Relaxed structures from a DFT study of a recoiling O atom in SiO2; α-quartz structure, bonded to 2 Si, 180-atom cell at 0 K, 28° from pointing at a bonded neighbour, on a line that passes 0.8 Å from the Si atom 1.4 Å ahead

They can include metastable forms, forms that only their symmetry keeps from distorting, and reference structures, such as a clean host or a free molecule. Many lattices were held, and may come from another functional. Learned potentials proposed many of the starting structures, and made any amorphous part.

A supercell after a recoil (120 O and 60 Si atoms), relaxed in r2SCAN:
180
Lattice="2.4538 -12.7503 5.4025 12.269 4.2501 -5.4025 -4.9076 8.5002 10.8049" pbc="T T T"
O 10.556 4.945 -2.991
O 8.651 3.186 -2.777
O 11.396 -1.148 -2.411
Si 9.568 4.265 -1.922
Si 7.264 0.041 -1.776
Si 12.273 0.046 -1.774
O 6.333 1.244 -1.248
O 11.236 1.162 -1.221
O 8.63 5.363 -1.203
O 10.445 3.561 -0.767
O 5.824 3.748 -0.668
O 8.167 -0.49 -0.551
O 10.681 -4.639 -0.512
Si 11.109 2.274 -0.053
Si 8.702 6.515 -0.051
Si 3.948 -2.004 0.001
Si 8.782 -1.872 0.029
Si 6.289 2.337 -0.046
Si 11.266 -6.011 0.098
O 2.77 2.435 0.519
O 10.199 6.746 0.517
O 5.423 -1.822 0.617
O 7.765 2.523 0.578
O 12.725 -5.769 0.735
O 0.371 -1.662 0.743
O 10.219 -1.547 0.676
O 5.277 1.845 1.108
O 7.859 -2.487 1.208
O 12.625 -2.373 1.246
O 2.883 -2.296 1.181
O 10.174 1.741 1.155
O 7.756 6.06 1.18
O 10.288 -6.591 1.256
O 0.396 1.727 1.324
Si 3.791 2.045 1.717
Si 8.772 -6.414 1.78
Si 6.383 -2.279 1.829
Si 8.721 2.04 1.795
Si 13.658 -6.419 1.889
Si 1.43 -2.155 1.863
Si 11.167 -2.133 1.855
Si 6.321 6.353 1.861
O 8.326 9.021 2.331
O 8.261 -7.827 2.378
O 5.852 -3.672 2.434
O 10.594 -3.53 2.43
O 3.37 0.639 2.406
O 5.721 4.959 2.406
O 0.954 -3.571 2.477
O 8.164 0.686 2.465
O 8.713 -5.298 2.946
O 3.835 3.196 2.866
O 8.8 3.18 2.942
O 6.287 -9.414 3.036
O 3.908 -5.311 3.016
O 6.39 -1.162 3.001
O 1.479 -1.069 3.064
O 11.202 -1.074 3.084
O 6.442 7.383 3.105
Si 9.779 4.333 3.518
Si 7.331 -8.325 3.614
Si 4.864 -4.166 3.62
Si 9.686 -4.184 3.595
Si 7.277 0.029 3.643
Si 2.453 0.095 3.626
Si 4.8 4.294 3.559
Si 7.432 8.56 3.602
Si 2.591 -8.378 3.803
O 8.886 5.527 4.143
O 6.538 9.803 4.144
O 3.942 -2.951 4.164
O 1.547 1.286 4.222
O 2.962 -9.921 4.319
O 6.543 -7.093 4.265
O 8.747 -3.082 4.306
O 6.291 1.117 4.308
O 3.9 5.437 4.275
O 1.478 -7.249 4.367
O 10.662 -4.846 4.7
O 5.753 3.644 4.691
O 1.006 3.804 4.733
O 8.259 -0.551 4.794
O 3.388 -0.478 4.824
O 8.365 8.023 4.808
O 0.898 -4.707 4.872
O 5.779 -4.663 4.859
O 3.805 -7.837 4.967
O 3.25 7.885 4.969
Si 3.743 -10.785 5.394
Si 3.823 -1.926 5.407
Si 8.761 -1.937 5.444
Si 6.312 2.308 5.413
Si 1.463 2.4 5.389
Si 8.852 6.58 5.38
Si 6.361 10.852 5.361
Si 1.397 -6.118 5.508
Si 6.376 -6.031 5.471
Si 3.853 6.466 5.506
O 10.248 -1.743 6.042
O 0.275 -1.608 6.005
O 7.797 2.552 5.97
O 0.425 6.877 6.047
O 7.813 -5.729 6.145
O 2.896 2.626 6.096
O 5.298 6.795 6.124
O 5.239 -1.791 6.177
O 2.804 -5.851 6.286
Si 3.856 -7.105 6.367
O 5.293 10.181 6.412
O 2.729 -2.46 6.467
O 0.418 1.872 6.506
O 7.794 6.052 6.478
O 5.376 -6.57 6.629
O 5.349 1.886 6.648
O 2.834 5.938 6.639
O 7.764 -2.376 6.651
Si 11.323 -2.348 7.089
Si 1.29 -2.18 7.134
Si -1.072 2.023 7.103
Si 3.862 10.391 7.081
Si 1.361 6.269 7.221
Si 6.383 6.255 7.213
Si 6.347 -2.006 7.315
Si 3.883 2.115 7.273
Si 8.79 2.376 7.264
O 3.464 -8.04 7.644
O -1.578 0.603 7.683
O 0.738 -3.533 7.816
O 0.735 4.91 7.8
O 5.828 4.868 7.825
O 3.336 9.08 7.829
O 3.344 0.719 7.894
O 8.409 0.973 8.014
O 8.71 3.656 8.197
O 1.448 -1.075 8.31
O 6.412 -0.712 8.261
O -1.05 3.085 8.329
O 5.955 -3.217 8.354
O 1.451 7.368 8.405
O 1.5 -9.604 8.503
O 3.923 3.207 8.468
Si 2.539 -8.423 8.904
Si -0.112 -4.15 9.049
Si 2.356 0.065 8.982
Si 7.396 0.301 9.047
Si -0.114 4.222 8.99
Si 4.882 4.375 9.043
Si -2.415 8.384 9.046
O 1.706 -7.137 9.421
O 3.963 5.585 9.599
Si 5.219 -3.534 9.717
O 3.622 -3.227 9.688
O -1.025 -3.015 9.736
O 1.395 1.139 9.681
O 6.416 1.379 9.732
O -1.062 5.28 9.743
O -1.221 7.859 9.996
O -1.505 -0.471 10.074
O 0.933 3.655 10.08
O 0.904 -4.742 10.171
O 3.298 -0.607 10.155
O 8.192 -0.517 10.21
Si 1.479 -6.164 10.686
Si 3.574 -2.026 10.803
Si -1.039 -1.817 10.828
Si 1.431 2.309 10.804
O 5.295 -2.265 11.053
O 2.944 2.528 11.33
O 0.47 -1.586 11.405
O -1.957 2.503 11.442
O 0.446 -6.87 11.718
O -2.003 -2.187 12.05
O 0.506 1.897 12.054
O 2.826 -2.347 12.164
Si 1.294 -2.051 12.714
Si -0.993 2.033 12.671
O 0.686 -3.393 13.335
O -1.437 0.638 13.287
O -0.73 -5.563 13.702
O -1.017 -3.704 15.441

A supercell after a recoil (120 O and 60 Si atoms), relaxed in r2SCAN:
180
Lattice="2.4538 -12.7503 5.4025 12.269 4.2501 -5.4025 -4.9076 8.5002 10.8049" pbc="T T T"
O 10.533 4.83 -3.079
O 8.62 3.162 -2.76
O 11.338 -1.134 -2.397
Si 7.233 0.019 -1.863
Si 9.523 4.284 -1.908
Si 12.232 0.068 -1.812
O 6.325 1.209 -1.267
O 8.609 5.378 -1.23
O 11.263 1.152 -1.143
O 10.482 3.577 -0.804
O 8.17 -0.553 -0.691
O 5.855 3.715 -0.706
O 10.777 -4.666 -0.601
O 3.374 -0.47 -0.564
Si 6.333 2.315 -0.067
Si 11.299 -6.062 0.007
Si 3.88 -1.913 0.01
Si 8.738 -1.897 0
Si 11.151 2.335 -0.042
Si 8.601 6.591 0.01
O 10.222 -1.55 0.536
O 7.803 2.449 0.565
O 12.716 -5.782 0.736
O 5.342 -1.755 0.671
O 0.409 -1.57 0.702
O 2.812 2.693 0.861
O 10.249 -6.691 1.052
O 12.612 -2.41 1.116
O 5.296 1.817 1.07
O 2.864 -2.417 1.162
O 7.801 -2.363 1.232
O 10.248 1.81 1.187
O 8.063 5.505 1.262
Si 11.127 -2.167 1.736
Si 6.645 6.32 1.66
Si 8.819 -6.432 1.769
Si 1.426 -2.144 1.832
Si 8.767 2.026 1.795
Si 13.614 -6.522 1.865
Si 6.336 -2.182 1.884
Si 3.948 2.101 1.894
O 10.487 -3.541 2.208
O 8.322 -7.899 2.27
O 0.853 -3.532 2.415
O 8.271 0.613 2.412
O 3.391 0.694 2.454
O 6.047 4.916 2.515
O 5.887 -3.572 2.583
O 8.497 9.239 2.577
O 6.358 -9.494 2.974
O 4.018 -5.365 2.986
O 8.891 -5.409 2.996
O 1.534 -1.067 3.033
O 11.259 -1.11 2.96
O 6.339 -1.032 3.03
O 8.834 3.095 3.005
O 6.672 7.318 3.022
O 4.143 3.145 3.088
Si 7.419 -8.383 3.521
Si 9.77 4.298 3.546
Si 9.939 -4.288 3.579
Si 7.386 0.048 3.643
Si -0.066 4.189 3.643
Si 5.092 4.368 3.631
Si 7.506 8.516 3.631
Si 2.406 -8.41 3.677
Si 4.914 -4.225 3.702
Si 2.496 0.077 3.654
O 1.292 -7.358 4.14
O 6.578 -7.139 4.084
O 11.269 -4.898 4.209
O 8.866 5.436 4.242
O 6.519 9.68 4.239
O 3.884 -3.105 4.256
O 9.009 -3.135 4.281
O 1.576 1.219 4.319
O 6.563 1.254 4.338
O 4.031 5.446 4.257
O 0.979 -4.77 4.716
O 3.494 -0.551 4.761
O 8.34 -0.635 4.752
O 0.983 3.743 4.779
O 5.93 3.776 4.913
O 3.248 7.86 4.945
O 8.404 7.98 4.888
O 5.729 -4.85 4.954
O 3.314 -8.811 5.137
Si 1.295 -6.217 5.315
Si 6.352 -6.278 5.444
Si 3.875 -1.977 5.414
Si 8.889 -2.016 5.414
Si 8.83 6.521 5.428
Si 6.38 10.783 5.396
Si 1.449 2.355 5.471
Si 6.43 2.37 5.505
Si 3.911 6.468 5.475
Si 3.885 -10.435 5.563
O 2.828 -6.247 5.855
O 9.693 -5.299 5.888
O 0.535 6.699 5.898
O 0.346 -1.56 5.979
O -2.082 2.528 5.975
O 5.342 -1.906 6.079
O 10.323 -1.697 6.085
O 2.892 2.644 6.139
O 5.349 6.854 6.087
Si 3.694 -7.501 6.343
O 5.213 -7.143 6.259
O 7.855 2.606 6.259
O 7.536 -6.163 6.444
O 2.801 -2.371 6.55
O 5.365 10.171 6.526
O 2.798 -11.039 6.558
O 7.858 -2.423 6.616
O 5.371 1.808 6.599
O 0.402 1.866 6.589
O 2.928 5.929 6.644
O 7.809 6.006 6.586
Si 1.322 -2.133 7.143
Si 3.885 10.397 7.08
Si 6.421 -2.117 7.247
Si -1.123 2.051 7.152
Si 3.913 2.056 7.238
Si 1.419 6.201 7.167
Si 6.351 6.276 7.215
Si 8.942 2.008 7.285
O 3.259 -8.088 7.742
O 0.797 -3.551 7.714
O 3.291 9.072 7.745
O -1.515 0.614 7.803
O 3.352 0.631 7.78
O 0.856 4.841 7.827
O 5.749 4.911 7.83
O 8.495 0.588 7.892
O 6.365 -0.839 8.241
O 6.028 -3.342 8.266
O 1.396 7.37 8.298
O 1.416 -1.072 8.376
O -1.064 3.143 8.379
O 1.539 -9.823 8.543
O 3.987 3.086 8.486
O 9.091 2.993 8.587
Si -0.035 -4.213 8.938
Si 2.386 0.085 8.948
Si 7.405 0.134 8.996
Si -0.118 4.285 9.004
Si 4.855 4.328 9.045
O 1.484 -7.343 9.576
O 3.714 -3.174 9.598
O -0.937 -3.08 9.649
O 1.516 1.252 9.62
O 6.584 1.38 9.594
O -0.998 5.511 9.605
Si 5.295 -3.556 9.651
O 3.867 5.44 9.671
O 1.01 -4.818 10.025
O 3.368 -0.556 10.108
O -1.533 -0.548 10.14
O 8.16 -0.624 10.206
O 0.782 3.703 10.232
Si 1.479 -6.199 10.728
Si 3.701 -1.98 10.716
Si -0.964 -1.913 10.76
Si 1.429 2.343 10.819
O 5.408 -2.249 10.972
O 0.532 -1.681 11.365
O 2.882 2.639 11.446
O -1.971 2.399 11.499
O 0.537 -6.547 11.992
O -1.887 -2.403 11.999
O 0.497 1.714 11.994
O 2.959 -2.335 12.074
Si 1.432 -2.121 12.635
Si -0.931 -6.388 12.66
Si -0.942 1.993 12.659
O 0.961 -3.522 13.262
O -1.43 0.633 13.432
O -0.938 -5.213 13.803
Si 0.023 -4.1 14.447
O -0.854 -2.844 15.058

A supercell after a recoil (120 O and 60 Si atoms), relaxed in r2SCAN:
180
Lattice="2.4538 -12.7503 5.4025 12.269 4.2501 -5.4025 -4.9076 8.5002 10.8049" pbc="T T T"
O 10.539 4.853 -3.065
O 8.666 3.137 -2.718
O 11.289 -1.111 -2.379
Si 9.58 4.257 -1.881
Si 7.303 -0.01 -1.818
Si 12.244 0.057 -1.819
O 6.373 1.173 -1.247
O 8.645 5.301 -1.165
O 11.307 1.138 -1.109
O 10.562 3.556 -0.803
O 5.84 3.66 -0.678
O 10.727 -4.656 -0.574
O 3.346 -0.492 -0.569
O 8.225 -0.539 -0.607
Si 6.353 2.28 -0.052
Si 11.279 -6.058 -0.006
Si 3.863 -1.942 -0.02
Si 8.746 -1.928 0.032
Si 11.199 2.32 -0.014
Si 8.506 6.458 0.09
O 10.245 6.537 0.378
O 5.329 -1.789 0.643
O 10.233 -1.678 0.603
O 7.827 2.474 0.578
O 12.703 -5.787 0.712
O 0.413 -1.501 0.75
O 2.849 2.6 0.776
O 10.24 -6.708 1.036
O 2.848 -2.45 1.133
O 5.334 1.75 1.094
O 7.788 -2.414 1.239
O 12.653 -2.356 1.188
O 10.268 1.793 1.195
O 8.225 6.225 1.728
Si 6.473 6.388 1.665
Si 8.812 -6.408 1.751
Si 11.175 -2.159 1.829
Si 1.434 -2.145 1.841
Si 8.789 2.014 1.802
Si 13.591 -6.488 1.873
Si 6.313 -2.209 1.867
Si 3.958 2.065 1.865
O 8.339 -7.845 2.336
O 0.838 -3.542 2.388
O 8.27 0.606 2.406
O 6.032 4.924 2.393
O 10.688 -3.531 2.463
O 3.393 0.696 2.502
O 8.438 9.255 2.505
O 5.859 -3.59 2.575
O 8.926 -5.302 2.891
O 6.455 7.513 2.943
O 6.334 -9.367 3.019
O 3.912 -5.3 2.965
O 6.324 -1.042 2.998
O 11.236 -1.031 2.988
O 8.846 3.091 3.006
O 4.13 3.178 3.003
O 1.583 -1.109 3.074
Si 7.447 -8.304 3.607
Si 7.356 0.045 3.618
Si -0.093 4.202 3.643
Si 9.758 4.301 3.592
Si 5.093 4.377 3.551
Si 7.45 8.559 3.585
Si 2.378 -8.409 3.678
Si 9.87 -4.254 3.684
Si 4.844 -4.193 3.688
Si 2.486 0.083 3.694
O 1.249 -7.402 4.204
O 6.68 -7.036 4.202
O 3.873 -3.003 4.207
O 4.067 5.468 4.202
O 6.566 9.779 4.242
O 1.514 1.206 4.314
O 6.516 1.241 4.306
O 8.797 5.363 4.322
O 8.863 -3.161 4.362
O 1.005 -4.804 4.679
O 10.978 -4.792 4.702
O 8.301 -0.614 4.75
O 0.926 3.712 4.785
O 5.966 3.772 4.798
O 8.338 7.95 4.811
O 3.467 -0.482 4.855
O 5.597 -4.832 4.96
O 3.257 7.866 4.952
O 3.307 -8.83 5.126
Si 1.303 -6.226 5.341
O 9.216 -6.363 5.424
Si 8.841 -1.973 5.444
Si 3.887 -1.939 5.422
Si 3.919 6.462 5.443
Si 8.794 6.531 5.419
Si 6.398 10.85 5.413
Si 6.313 -6.184 5.539
Si 1.407 2.331 5.484
Si 6.422 2.378 5.457
Si 3.866 -10.453 5.561
O 2.841 -6.261 5.859
O 10.314 -1.674 6.034
O 0.382 -1.563 6.021
O 0.524 6.795 5.962
O 5.363 -1.885 6.074
O 2.873 2.619 6.108
O 5.347 6.838 6.085
O 5.215 -7.208 6.24
O 7.85 2.597 6.212
Si 3.694 -7.526 6.343
O 5.389 10.195 6.526
O 2.802 -10.987 6.622
O 2.843 -2.407 6.556
O 0.409 1.843 6.643
O 5.359 1.864 6.569
O 2.92 5.892 6.584
O 7.818 6.071 6.64
O 7.284 -5.841 6.72
O 7.862 -2.364 6.687
Si -1.17 2.011 7.09
Si 3.918 10.381 7.112
Si 1.373 -2.151 7.162
Si 3.9 2.071 7.222
Si 1.438 6.2 7.168
Si 6.34 6.294 7.237
Si 6.4 -2.091 7.282
Si 8.929 2.009 7.257
O 3.256 -8.118 7.742
O 0.834 -3.566 7.718
O -1.534 0.613 7.848
O 3.374 0.65 7.809
O 0.831 4.838 7.772
O 5.763 4.915 7.845
O 3.361 9.045 7.789
O 8.475 0.591 7.867
O 5.977 -3.3 8.298
O 6.338 -0.813 8.275
O -1.155 3.183 8.253
O 1.494 -1.111 8.403
O 1.496 7.315 8.351
O 1.414 -9.734 8.523
O 3.963 3.115 8.461
O 9.073 3.003 8.55
Si -0.164 4.258 8.923
Si -0.018 -4.167 8.956
Si 2.426 0.072 8.977
Si 7.399 0.161 8.996
Si 4.839 4.34 9.041
O 1.519 -7.289 9.584
O -0.893 -2.999 9.638
O 6.572 1.422 9.556
O -1.012 5.49 9.57
Si 5.275 -3.543 9.691
O 3.691 -3.169 9.686
O 1.498 1.176 9.669
O 3.852 5.463 9.651
O 1.01 -4.778 10.05
O 3.423 -0.537 10.143
O 0.75 3.63 10.118
O 8.163 -0.557 10.228
O -1.535 -0.511 10.191
Si 1.494 -6.155 10.745
Si 3.707 -1.957 10.787
Si -0.946 -1.875 10.788
Si 1.395 2.322 10.808
O 5.411 -2.256 11.03
O 0.537 -1.637 11.416
O -1.989 2.448 11.448
O 2.853 2.631 11.43
O 0.526 -6.545 11.973
O -1.891 -2.416 11.99
O 0.459 1.776 12.022
O 2.962 -2.258 12.155
Si -0.946 -6.372 12.619
Si -1 2.046 12.646
Si 1.432 -2.025 12.709
O 0.965 -3.429 13.339
O -1.493 0.688 13.425
O -0.932 -5.196 13.755
Si -0.001 -4.091 14.452
O -0.948 -2.892 15.071
